| Formula | Case | Theory | Remark | Infrared intensity (per cell, field normal to the surface) [km/mol] |
|---|---|---|---|---|
| otherwise H-covered Si(110) | band of the bend of SiH bonded to Si (one mode per cell) at the reacting site after the step Si2H5* → SiH* + SiH4(g) (at two bonded surface atoms (Si-Si2H5 and Si-H)), 1.3 nm² cell | DFT-PBEsol | not checked against measurements; the product may have lower forms | 0.1 |